Calculated properties

Fr2KYAt6 (space group Fm-3m) by HSE06 hybrid DFT → calculated direct gap E$_g$^dir 3.55 eV, calculated band gap with SOC 2.81 eV, calculated smallest same-k valence-to-conduction gap with SOC 2.81 eV
LuScCCl$_2$ (space group P3m1) by HSE06 hybrid DFT → calculated direct gap E$_g$^dir 1.91 eV, calculated band gap with SOC 1.63 eV
Mn3Cr3Ti2O16 (space group P1) by HSE06 hybrid DFT → calculated direct gap E$_g$^dir 2.26 eV
Rb$_5$NbS$_4$F$_2$ (space group Amm2) by HSE06 hybrid DFT → calculated direct gap E$_g$^dir 3.62 eV, calculated band gap with SOC 3.62 eV
Bi$_2$CuScSe$_5$ (space group Cmc2$_1$) by HSE06 hybrid DFT → calculated direct gap E$_g$^dir 1.23 eV, calculated band gap with SOC 0.87 eV, calculated smallest same-k valence-to-conduction gap with SOC 0.87 eV
C$_{40}$H$_{28}$O$_2$P$_2$ (space group P$\bar{1}$) by HSE06 hybrid DFT → calculated direct gap E$_g$^dir 2.99 eV, calculated band gap with SOC 2.99 eV
CsNbSeS2 (space group P-1) by HSE06 hybrid DFT → calculated direct gap E$_g$^dir 0.80 eV
Rb$_2$HgCl$_4$ (space group P2$_1$/m) by HSE06 hybrid DFT → calculated direct gap E$_g$^dir 4.08 eV, calculated band gap with SOC 4.07 eV, calculated smallest same-k valence-to-conduction gap with SOC 4.07 eV
Rb$_3$U$_2$PuO$_9$ (space group P$\bar{3}$m1) by HSE06 hybrid DFT → calculated direct gap E$_g$^dir 1.46 eV
PbCrVO$_5$ (space group C2/c) by HSE06 hybrid DFT → calculated direct gap E$_g$^dir 2.93 eV, calculated band gap with SOC 2.64 eV
KCu$_2$TcCl$_8$ (space group P$\bar{1}$) by HSE06 hybrid DFT → calculated direct gap E$_g$^dir 1.00 eV
CaAg$_2$F$_8$ (space group P4/mcc) by HSE06 hybrid DFT → calculated direct gap E$_g$^dir 3.52 eV, calculated band gap with SOC 3.41 eV